First-principles data

According to scalar-relativistic CCSD(T), the He + Cs system (two neutral atoms in free space) (lowest-energy electronic solution found, vs. two non-interacting atoms) (remark: not checked against measurements) has an interaction energy ΔE_int at 0.125 Å of 5093.9 eV, an interaction energy ΔE_int at 0.2 Å of 2233.3 eV, an interaction energy ΔE_int at 0.25 Å of 1430.5 eV, an interaction energy ΔE_int at 0.3 Å of 957.3 eV, an interaction energy ΔE_int at 0.35 Å of 669.1 eV and an interaction energy ΔE_int at 0.4 Å of 487.4 eV. At the scalar-relativistic r2SCAN level, the S + Pt system (two neutral atoms in free space) (lowest-energy electronic solution found, vs. two non-interacting atoms) (remark: not checked against measurements) shows an interaction energy ΔE_int at 0.7 Å of 568.9 eV, an interaction energy ΔE_int at 0.8 Å of 345.4 eV and an interaction energy ΔE_int at 0.9 Å of 209.3 eV. According to scalar-relativistic LDA, an isolated pair of neutral Ru and Pd atoms (lowest electronic state found, relative to the separate atoms) (remark: not checked against measurements) has an interaction energy ΔE_int at 1.4 Å of 25.73 eV, an interaction energy ΔE_int at 1.5 Å of 14.31 eV, an interaction energy ΔE_int at 1.6 Å of 7.143 eV, an interaction energy ΔE_int at 1.8 Å of 0.148 eV, an interaction energy ΔE_int at 2 Å of -2.677 eV and an interaction energy ΔE_int at 2.2 Å of -3.430 eV. According to scalar-relativistic Hartree-Fock, the Na + Al system (two neutral atoms in free space) (lowest-energy electronic solution found, vs. two non-interacting atoms) (remark: not checked against measurements) has an interaction energy ΔE_int at 2.4 Å of 0.443 eV and an interaction energy ΔE_int at 2.6 Å of 0.077 eV. According to scalar-relativistic ωB97M-V, the Ag + Pb system (two neutral atoms in free space) (lowest-energy electronic solution found, vs. two non-interacting atoms) (remark: not checked against measurements) has an interaction energy ΔE_int at 0.9 Å of 515.5 eV, an interaction energy ΔE_int at 1 Å of 328.5 eV and an interaction energy ΔE_int at 1.1 Å of 214.0 eV. At the scalar-relativistic MP2 level, an isolated pair of neutral Ca and V atoms (lowest electronic state found, relative to the separate atoms) (remark: not checked against measurements) shows an interaction energy ΔE_int at 0.7 Å of 306.6 eV, an interaction energy ΔE_int at 0.8 Å of 178.3 eV, an interaction energy ΔE_int at 0.9 Å of 112.5 eV, an interaction energy ΔE_int at 1 Å of 73.85 eV, an interaction energy ΔE_int at 1.1 Å of 47.60 eV and an interaction energy ΔE_int at 1.2 Å of 30.73 eV. At the scalar-relativistic MP2 level, the F + Ar system (two neutral atoms in free space) (lowest-energy electronic solution found, vs. two non-interacting atoms) (remark: not checked against measurements) shows an interaction energy ΔE_int at 0.35 Å of 1063.1 eV, an interaction energy ΔE_int at 0.4 Å of 776.9 eV, an interaction energy ΔE_int at 0.45 Å of 588.0 eV, an interaction energy ΔE_int at 0.5 Å of 450.4 eV, an interaction energy ΔE_int at 0.6 Å of 254.7 eV and an interaction energy ΔE_int at 0.7 Å of 143.2 eV. According to scalar-relativistic CCSD(T), the Ni + Ga system (two neutral atoms in free space) (lowest-energy electronic solution found, vs. two non-interacting atoms) (remark: not checked against measurements) has an interaction energy ΔE_int at 1.3 Å of 20.16 eV, an interaction energy ΔE_int at 1.4 Å of 11.67 eV, an interaction energy ΔE_int at 1.5 Å of 6.360 eV, an interaction energy ΔE_int at 1.6 Å of 3.044 eV, an interaction energy ΔE_int at 1.8 Å of -0.230 eV and an interaction energy ΔE_int at 2 Å of -1.478 eV. At the scalar-relativistic CCSD(T) level, an isolated pair of neutral F and Cr atoms (lowest electronic state found, relative to the separate atoms) (remark: not checked against measurements) shows an interaction energy ΔE_int at 1 Å of 28.72 eV, an interaction energy ΔE_int at 1.1 Å of 16.29 eV, an interaction energy ΔE_int at 1.2 Å of 7.850 eV, an interaction energy ΔE_int at 1.3 Å of 2.182 eV, an interaction energy ΔE_int at 1.4 Å of -1.289 eV and an interaction energy ΔE_int at 1.5 Å of -3.291 eV. According to scalar-relativistic LDA, the Ca + Rb system (two neutral atoms in free space) (lowest-energy electronic solution found, vs. two non-interacting atoms) (remark: not checked against measurements) has an interaction energy ΔE_int at 1.2 Å of 66.85 eV, an interaction energy ΔE_int at 1.3 Å of 47.05 eV, an interaction energy ΔE_int at 1.4 Å of 33.54 eV, an interaction energy ΔE_int at 1.5 Å of 24.02 eV, an interaction energy ΔE_int at 1.6 Å of 17.28 eV and an interaction energy ΔE_int at 1.8 Å of 9.154 eV. At the scalar-relativistic Hartree-Fock level, the H + Se system (two neutral atoms in free space) (lowest-energy electronic solution found, vs. two non-interacting atoms) (remark: not checked against measurements) shows an interaction energy ΔE_int at 0.6 Å of 48.78 eV, an interaction energy ΔE_int at 0.7 Å of 28.41 eV, an interaction energy ΔE_int at 0.8 Å of 15.82 eV, an interaction energy ΔE_int at 0.9 Å of 8.064 eV, an interaction energy ΔE_int at 1 Å of 3.344 eV and an interaction energy ΔE_int at 1.1 Å of 0.539 eV. At the scalar-relativistic LDA level, the Ne + Fe system (two neutral atoms in free space) (lowest-energy electronic solution found, vs. two non-interacting atoms) (remark: not checked against measurements) shows an interaction energy ΔE_int at 1 Å of 41.05 eV, an interaction energy ΔE_int at 1.1 Å of 25.21 eV, an interaction energy ΔE_int at 1.2 Å of 15.48 eV, an interaction energy ΔE_int at 1.3 Å of 9.553 eV, an interaction energy ΔE_int at 1.4 Å of 5.929 eV and an interaction energy ΔE_int at 1.5 Å of 3.553 eV.